DFT results

(001) Ta$_{2}$B surface in Pbcn, 11.3 Å thin film
functional: DFT (PBE)
density of states within about 0.2 eV of the Fermi energy: 0.575 states/eV per atom

(100) Al$_{2}$Cu surface in C2/m, 6.7 Å thin film
functional: DFT (PBE)
density of states within about 0.2 eV of the Fermi energy: 0.505 states/eV per atom

(001) CoFe surface in Imma, 4.0 Å thin film
functional: DFT (PBEsol)
density of states within about 0.2 eV of the Fermi energy: 0.803 states/eV per atom
spin polarization P close to the Fermi level: -54.20 %
largest local magnetic moment (spin contribution): 2.773 μ_B

(100) HfTiGeSi$_{3}$ surface in C2, 8.6 Å thin film
functional: r²SCAN+D3(BJ)-ATM
remark: doubtful
density of states within about 0.2 eV of the Fermi energy: 0.400 states/eV per atom

TaMoS$_{2}$Se$_{2}$ in Cm, 2D form, 1 ML
functional: DFT (LDA)
density of states within about 0.2 eV of the Fermi energy: 0.555 states/eV per atom

rutile VO2 in P42/mnm, (100) surface, 9.2 Å film
functional: DFT (LDA)
density of states within about 0.2 eV of the Fermi energy: 0.465 states/eV per atom
spin polarization P close to the Fermi level: 78.86 %
largest local magnetic moment (spin contribution): 1.313 μ_B

Nb2C, (100) film, about 11 Å thick
functional: DFT (PBEsol)
density of states within about 0.2 eV of the Fermi energy: 0.728 states/eV per atom

rhombohedral Sb in R-3m, (0001) surface, 11.0 Å film
functional: DFT (PBE)
remark: doubtful: the k-mesh, or the interpolation on it, may be too coarse
density of states within about 0.2 eV of the Fermi energy: 0.065 states/eV per atom

WTeSe in Pm, sheet, 3 layers
functional: DFT (PBE)
remark: doubtful
density of states within about 0.2 eV of the Fermi energy: 0.173 states/eV per atom

(010) ordered PtGe$_{0.5}$Si$_{0.5}$ surface in Pmc2$_{1}$, 18.3 Å thin film
functional: DFT (PBE)
density of states within about 0.2 eV of the Fermi energy: 0.385 states/eV per atom

(11$\bar{2}$0) HfTa surface in R$\bar{3}$m, 7.6 Å thin film
functional: DFT (PBEsol)
density of states within about 0.2 eV of the Fermi energy: 1.559 states/eV per atom

1T-TaS2 in P-3m1, sheet, 1 layer
functional: r²SCAN+D3(BJ)
density of states within about 0.2 eV of the Fermi energy: 0.522 states/eV per atom